gaseous FeBr2(CO)4⁻, doublet, anion of: dibromotetracarbonyliron by ωB97X-D3(BJ) -> max. bond angle C-Fe-C 179 degrees